Calculated properties

Task: estimate the r2SCAN+rVV10 result for the NiGa2Se4 (0001) surface (#164) (Se-terminated, with Ga beneath, from the bulk band edges).
Answer: electron affinity 3.95 eV

Task: estimate the HSE06 hybrid DFT result for the Ba2SnTe2Se2 (010) surface (#11) (Se-terminated, with Ba2SnTe2 beneath, from the bulk band edges).
Answer: electron affinity 4.11 eV

Q: What does r2SCAN meta-GGA give for the Ru2Ge3 (001) surface (#116) (terminated by 2 Ge, with Ru beneath, from the bulk band edges)?
A: The electron affinity is 3.82 eV.

Task: estimate the r2SCAN meta-GGA result for the antifluorite diberyllium carbide (111) surface (Be-terminated, with C beneath, from the bulk band edges).
Answer: electron affinity 1.87 eV

Task: estimate the HSE06 hybrid DFT result for the Cu2MgSnTe4 (110) surface (#82) (Te-terminated, with CuMg beneath, from the bulk band edges).
Answer: electron affinity 5.01 eV

Task: estimate the r2SCAN meta-GGA result for the (21-30) surface of hexagonal YGaO3 (P63cm) (ending in half a plane of O over 0.5 Ga (out of YGaO), half a plane of O, YGa0.5O2 (out of YGaO3) and YGaO3, from the bulk band edges).
Answer: electron affinity 2.55 eV

Q: What does HSE06 hybrid DFT give for the MgMnSe2 (112) surface (#115) (MgMnSe2-terminated, with MgMnSe2 beneath, from the bulk band edges)?
A: The electron affinity is 3.19 eV.

Task: estimate the HSE06 hybrid DFT result for the Ca2SiO3(OH)2 (001) surface (#61) (Ca-terminated, with O beneath, from the bulk band edges).
Answer: electron affinity 0.35 eV

Q: What does HSE06 hybrid DFT give for the SrSi6N8 (010) surface (#44) (terminated by 2 N, with N beneath, from the bulk band edges)?
A: The electron affinity is 2.20 eV.

Task: estimate the r2SCAN meta-GGA result for the La3Os2O10 (001) surface (#12) (O-terminated, with La beneath, from the bulk band edges).
Answer: electron affinity 3.46 eV

Task: estimate the HSE06 hybrid DFT result for the 51R-carborundum (01-12) surface (terminated by a half-occupied layer of Si2C2, with Si2C2 and Si3C3 beneath, from the bulk band edges).
Answer: electron affinity 3.17 eV
When SiC (6H, P63mc) is measured, the electron affinity is 3.45 eV.

Task: estimate the HSE06 hybrid DFT result for the PbFCl-type yttrium sulfofluoride (101) surface (S-terminated, with F beneath, from the bulk band edges).
Answer: electron affinity 4.55 eV

Task: estimate the HSE06 hybrid DFT result for the Ag2CdSiTeS3 (110) surface (#8) (terminated by a half-occupied layer of Cd, with Te beneath, from the bulk band edges).
Answer: electron affinity 3.77 eV

Task: estimate the r2SCAN meta-GGA result for the PdP2O6 (001) surface (#53) (terminated by a half-occupied layer of O, with 2 O and PdP2 beneath, from the bulk band edges).
Answer: electron affinity 6.05 eV

Q: What does r2SCAN+U give for the BaFe3(PO4)3 (010) surface (#74) (terminated by a half-occupied layer of O, with a half-occupied layer of BaPO2, a half-occupied layer of O and FeO2 beneath, from the bulk band edges)?
A: The electron affinity is 5.14 eV.

Task: estimate the HSE06 hybrid DFT result for the barium dysprosium niobate (100) surface (#225) (DyNbO4-terminated, with O beneath, from the bulk band edges) (remark: 4f levels left out).
Answer: electron affinity 1.68 eV